Simulation summary

| crystal | system | method | remark | result |
|---|---|---|---|---|
| a-SiO₂ | reaction Si-O + CH3OH → Si-OCH3 + H-O of one molecule with one Si-O bond, one representative site, d(Si–O) = 1.63 Å, ∠Si–O–Si = 126°, attacked Si bound to 4 O, leaving O to 2 Si | transition-state theory on r²SCAN+rVV10 | not checked against measurements; a learned potential made the glass; the highest of 2 saddles; no tunnelling or back reaction | log₁₀(k0/s⁻¹) at 25 °C, with the zero-point term absorbed into the prefactor k0 14.1; log10 of the reaction rate constant k in s⁻¹ at 400 °C, starting from the molecular precursor state beside the bond 4.1; log10 per-bond rate (s⁻¹, equilibrated with 1 bar of gas, 400 °C) -6.4; log₁₀(k0/s⁻¹) at 400 °C, with the zero-point term absorbed into the prefactor k0 13.1; log10 of the reaction rate constant k in s⁻¹ at 900 °C, starting from the molecular precursor state beside the bond 7.6; log10 per-bond rate (s⁻¹, equilibrated with 1 bar of gas, 900 °C) -2.0 |
| wurtzite AlN(0001) sandwiched between short-circuited N-terminated MoN(0001) electrodes | ferroelectric: 8 cation layers, single domain, electrodes: NiAs-type MoN strained to the ferroelectric, interfaces: abrupt | PBEsol on r²SCAN+rVV10 geometries | not checked against measurements; an electrode reconstructed | out-of-plane internal field E_int in the film (positive if parallel to the polarization) 4.1 MV/cm |
| asymmetric 46.8° grain boundary (1 -12 8)/(14 -3 2) (Σ19) in CsCl-type NiAl | - | DFT (PBEsol) | not checked against measurements | grain-boundary energy γGB 1.3 J m⁻² |
| amorphous Al₂O₃ with 7.2 OH/nm² | reaction O-H* + MoCl5 → O-MoCl4* + HCl at a full inhibitor layer of ethanethiol (bound by EtSH + OH* → C2H5S* + H2O; 4.5 per nm²), 10 Pa gas pressure, 1.11 nm² cell | transition-state theory on r²SCAN+rVV10 | not checked against measurements; an unconfirmed saddle; one patch of a glass that a learned potential made; the slab has a lower form; with estimated vibrations | log10(r_net / s⁻¹) per site at 250 °C, competing reactions neglected -11.9; log10(r_net / s⁻¹) per site at 400 °C, competing reactions neglected -9.7; log10(r_net / s⁻¹) per site at 550 °C, competing reactions neglected -8.4 |
| ScF3(100) at its fivefold site | top Sc atom (originally bonded to 5 F) carrying 1 CO, 1.62 nm² cell | r²SCAN+rVV10 | - | Bader net atomic charge (NAC) of Sc 2.26 e; overall QTAIM (Bader) charge of the ligands 0.05 e; outward displacement Δz of the scandium atom 0.00 angstrom; length of the shortest bond between Sc and a surface atom 1.95 angstrom; number of surface bonds retained by the Sc atom 5 |
| gas-phase dissociation AlMe(SiH3)⁺ → AlMe + SiH3⁺ | - | ωB97M-V//ωB97X-D3(BJ) | not checked against measurements | reaction energy for dissociation at 0 K 3.23 eV |
| amorphous InGaZnO4 of low density (4.75 g/cm³) | O atom (bonded to 1 Ga and 2 Zn; 2.65 Å from the defect) at an O vacancy holding two H (charge +2; as one H on metal and a hydroxyl; the missing O was bonded to 1 In and 3 Zn; nearest metals Zn at 1.9 Å, In at 1.9 Å, Zn at 2.0 Å, Zn at 3.1 Å and Zn at 3.2 Å) | HSE06 on r²SCAN geometries | such values missed their lab check; a learned potential made the glass | C_Q (e²qQ/h) of ¹⁷O 5.14 MHz |
| amorphous In-Ga mixed oxide with a molar In-to-Ga ratio of 1:5 | O atom (bonded to 3 Ga; 2.86 Å from the defect) at an O vacancy holding two H (charge +2; as one H on metal and a hydroxyl; the missing O was bonded to 3 Ga; nearest metals Ga at 2.0 Å, Ga at 2.2 Å, Ga at 2.6 Å, Ga at 3.2 Å and Ga at 3.4 Å) | r2SCAN meta-GGA | not checked against measurements; a learned potential made the glass; without the cell's charged background, about 0.2 eV higher per unit of positive charge; with the core hole its sign may differ | initial-state chemical shift of the O 1s binding energy from its mean in the defect-free film 0.03 eV; defect-induced initial-state shift in the O 1s binding energy of the same atom 0.04 eV |
| Si | In–In complex (In_Si–In_Si), charge -1, spin 1/2, about D3d symmetry, nucleus: In with 3 Si at 2.51 Å and 1 In at 2.78 Å, part of the defect and with the most spin, mean of 2 alike | DD-PBE0 on HSE06 geometries | the isotropic part lacks core polarization | indium-115 isotropic HFC constant 41.1 MHz; b(¹¹⁵In) (A∥ = a + 2b) 128 MHz |
| amorphous In-Zn mixed oxide with a molar In-to-Zn ratio of 1:3 | O atom (bonded to 3 In and 1 Zn; 2.53 Å from the defect) at an O vacancy (charge +2; the missing O was bonded to 2 In and 1 Zn; nearest metals In at 2.3 Å, Zn at 2.3 Å, In at 2.7 Å, Zn at 2.8 Å and Zn at 2.9 Å) | LAK on r²SCAN geometries | such values missed their lab check; a learned potential made the glass | C_Q (e²qQ/h) of ¹⁷O 1.83 MHz |
| Ti₂InN MAX phase | r2SCAN-relaxed structure | PBEsol + Boltzmann transport with a constant mean free path | the same calculation in r2SCAN missed its lab check | ordinary Hall coefficient for B ∥ a and ωcτ ≪ 1 at 295 K (RH < 0 for electrons) -3.73 ×10⁻¹⁰ m³/C; weak-field ordinary Hall constant at 295 K for a c-axis field (positive if hole-like) -3.71 ×10⁻¹⁰ m³/C; direction-averaged ordinary low-field Hall coefficient RH at 295 K (negative for electrons) -3.72 ×10⁻¹⁰ m³/C |
| F on S's site in free-standing monolayer GaS | - | r²SCAN+rVV10 | such values missed their lab check | trap level Et − Ev (0/+) 1.47 eV; trap depth Ec − Et (0/+) 1.34 eV; absolute (+1/0) transition level (vacuum level = 0) -5.03 eV; trap level Et − Ev (-/0) 1.97 eV; trap depth Ec − Et (-/0) 0.84 eV; absolute (0/-1) transition level (vacuum level = 0) -4.53 eV |
| pristine (0001) facet of β-phase Si₃N₄ | surface Si atom (bonded to 3 N, and to N of the adsorbate; 0.1 Å below the adsorbate-free surface's top heavy atom) beside the adsorbed product of the step SiMe3(NMe2) → SiMe3* + NMe2*, coverage = 0.67/nm2 | r²SCAN ΔSCF on r²SCAN+rVV10 geometries | its lab check passed, but had no case like this; the surface is metastable, as it has a lower form; the product may have lower forms | silicon 2p3/2 ionisation energy referred to the adsorbate-free surface's vacuum level after calibration against a single measured line 107.20 eV; ΔBE(Si 2p3/2) vs. the substrate peak 0.39 eV; Si 2p3/2 XPS shift due to initial-state effects, measured from the substrate's own peak 0.33 eV; Si 2p3/2 final-state shift vs. the substrate line 0.06 eV |
| gas-phase reaction e + SbOCl₂ → SbOCl + Cl⁺ + 2e | - | ωB97M-V//ωB97X-D3(BJ) | not checked against measurements; unsure, as CCSD(T) disagrees | thermochemical threshold Eth(0 K) 14.81 eV |
| gaseous Mo(CO)2(NH3) | name: amminedicarbonylmolybdenum | ωB97M-V without VV10//ωB97X-D3(BJ) | a ground state's spin is unsure | permanent dipole moment 8.35 D |
| AlMe3 adsorbed on fluorinated monoclinic HfO2(001), with 7.6 bridging F per nm² | 0.95 intact molecules per nm² | r²SCAN+rVV10 | not checked against measurements; one of several forms of this termination; counts from the monomer, though the vapour can be largely dimers; the surface is metastable, as it has a lower form | adsorption energy (negative if bound) -1.77 eV |
| bare AlN (101̄0) substrate | Al atom (in AlCl2; bonded to 2 Cl, and to 2 N and Al of the surface) of reacted AlCl3 (split into AlCl2 (on Al and N) and Cl (on Al)), coverage = 1.08/nm2 | r²SCAN ΔSCF on r²SCAN+rVV10 geometries | not checked against measurements; other products may be lower | Al 2p3/2 CLS relative to Al coordinated to 3 Cl in an isolated AlCl₃ molecule -2.75 eV; initial-state contribution to the aluminum 2p3/2 chemical shift from aluminum with 3 bonded chlorine neighbours in AlCl₃ vapour -1.15 eV; final-state contribution to the Al 2p3/2 core-level shift relative to Al bonded to 3 Cl in gas-phase AlCl₃ -1.60 eV |
| amorphous SiO₂ with one OH group per six Si atoms (Si₃₆O₇₅H₆ model) | one HF molecule, at the minimum-energy site of one simulation cell, centre 2.51 Å from the closest atom of the guest-free glass, closest contact H···O = 1.81 Å | r²SCAN+rVV10 | not checked against measurements; the glass is a bond-switching model | incorporation energy E_inc (free-gas reference, negative means bound) -0.56 eV; ZPE correction to E_sol 0.07 eV |
| an adlayer of PF3 on Si-terminated Mo3Si(110) | 1.35 nm² cell | optB88-vdW//rev-vdW-DF2 | not checked against measurements | average E_ads at 0.7 adsorbates/nm², negative for exothermic adsorption -1.43 eV; average E_ads at 1.5 adsorbates/nm², negative for exothermic adsorption -1.43 eV; average E_ads at 2.2 adsorbates/nm², negative for exothermic adsorption -1.43 eV; average E_ads at 3.0 adsorbates/nm², negative for exothermic adsorption -1.40 eV; average E_ads at 3.7 adsorbates/nm², negative for exothermic adsorption -1.36 eV; average E_ads at 4.4 adsorbates/nm², negative for exothermic adsorption -1.31 eV |
| SiBr₃CH₃ adsorbate on the silicon-terminated (112) face of tetragonal-phase MoSi₂ | - | rev-vdW-DF2 | this method missed its lab check on binding energies | Gibbs free energy change on adsorption (harmonic) at 200 °C and 10 Pa 0.76 eV; Gibbs free energy change on adsorption (harmonic) at 300 °C and 10 Pa 1.02 eV; Gibbs free energy change on adsorption (harmonic) at 400 °C and 10 Pa 1.27 eV |
| bare Ge(100), with buckled dimers (p(2×2)) | N atom (in H8NSi3; bonded to 3 Si) of reacted trisilylamine (split into H8NSi3 (on Ge) and H (on Ge)), coverage 0.78 per nm² | r²SCAN ΔSCF on r²SCAN+rVV10 geometries | its lab check passed, but had no case like this; other products may be lower | nitrogen 1s ionisation energy referred to the adsorbate-free surface's vacuum level after calibration against a single measured line 403.00 eV |
| H_i defect in amorphous In-Ga-Zn oxide, cation ratio In:Ga:Zn = 2:2:1 | q = +1, O–H group with O–Ga = 1.99 Å, O–In = 2.24, 2.25 Å, H···O = 1.91 Å to the next O | r2SCAN meta-GGA | a learned potential made the glass; this method's wavenumbers just missed their lab check | ν_O-H (harmonic) 3323 1/cm; O–H bond distance 0.988 angstrom; H Bader charge 0.62 e |
| the reaction SiN* → N* + Si* on Al/Rh-terminated RhAl(110) | - | harmonic transition-state theory on r²SCAN+rVV10//rev-vdW-DF2 | the same calculation in rev-vdW-DF2 missed its lab check on barriers; only an estimate, as no saddle converged | decadic logarithm of the forward rate coefficient in s⁻¹ at 200 °C 0.6; decadic logarithm of the forward rate coefficient in s⁻¹ at 300 °C 2.8; decadic logarithm of the forward rate coefficient in s⁻¹ at 400 °C 4.3; log10 of the reverse rate constant in s⁻¹ at 300 °C, per site at unit coverages 6.5 |
| gas-phase reaction WF6(OMe2) → WF6 + Me2O | - | CCSD(T)//PBE0-D3(BJ) | a ligand is only loosely held | BDE at 298 K 10.2 kJ/mol |
| dissociation of adsorbed AlH(CH₃O) into Al(CH₃O)* and H* on Al-terminated Al₃Ta(110) | - | rev-vdW-DF2 | this method puts whole depositions too far uphill | reaction energy E_rxn, non-interacting separate adsorbates 0.82 eV |
| antipolar orthorhombic (Pbca) ZrO2 with Ca on 3.12% of the cation sites and compensating vacancies on 1.56% of the O sites | clamped to the polar phase's (001) plane at -2% biaxial strain, in its own lowest orientation, one quasi-random Zr31CaO63 cell | DFT (PBEsol) | not checked against measurements | smallest of the three pseudocubic lattice parameters 4.953 angstrom; bpc (apc ≤ bpc ≤ cpc) 5.154 angstrom; longest cell edge in the pseudocubic setting 5.263 angstrom |
| F_i defect in amorphous In-Ga-Zn oxide, cation ratio In:Ga:Zn = 1:4:1 | fluoride site at q = -1, bond lengths F–Ga 1.95 Å, F–In 2.33 and 2.38 Å, Fermi level at the CBM, relative to ½F₂ | DD-PBE0 | a learned potential made the glass; not checked against measurements; one site in one model | formation energy at charge -1 -4.27 eV |
| gas-phase oxidative addition Rh(C2H4)(acac) + SiH2Cl2 → Rh(SiH2Cl)(C2H4)(acac)Cl | acac: acetylacetonate | PW6B95-D3(BJ)//ωB97X-D3(BJ) | the same calculation in ωB97M-V missed its lab check on activation energies | 298 K activation enthalpy for the singlet channel measured from the separated-reactant asymptote -88.6 kJ/mol |
| rutile TiO2 with 1 La for Ti and 1 F for O in 8 formula units | lowest arrangement found, stress-free, space group P1 | HSE06 on r²SCAN+rVV10 geometries | not checked against measurements; the rutile cell is partly reconstructed | theoretical VBM–CBM gap 4.27 eV |
| CH₃ adsorbate on PtSi(011) with Si termination, indexed with axes b < a < c | - | r²SCAN+rVV10//rev-vdW-DF2 | the same calculation in rev-vdW-DF2 missed its lab check | adsorption energy E_ads (negative = bound) -3.08 eV; formation energy with CH₄(g) and H₂(g) as reference states -0.73 eV |
| isolated neutral Kr–Os atom pair | lowest state found, referenced to the free atoms | scalar-relativistic CCSD(T) | not checked against measurements | interatomic potential energy U(r) at r = 0.5 Å 3217.8 eV; interatomic potential energy U(r) at r = 0.6 Å 1687.3 eV; interatomic potential energy U(r) at r = 0.7 Å 958.2 eV; interatomic potential energy U(r) at r = 0.8 Å 577.9 eV; interatomic potential energy U(r) at r = 0.9 Å 359.6 eV; interatomic potential energy U(r) at r = 1 Å 227.5 eV |
| a shorted capacitor of wurtzite Al0.67Sc0.33N (0001) between N-ended HfN(111) electrodes | 8 cation planes thick, ordered alloy with zigzag chains of the rarer cation, rock-salt HfN strained to fit the film, abrupt single-domain model | r²SCAN+rVV10 | this method missed its lab check; an electrode reconstructed; includes any change in the interface's bonding | ΔφBn on switching P from pointing toward the electrode to pointing away from it 0.83 eV; thick-film-scaled ΔΦB for electrons (P away from electrode − P toward electrode) 0.89 eV; effective electrode screening length (λ_eff) 0.037 angstrom |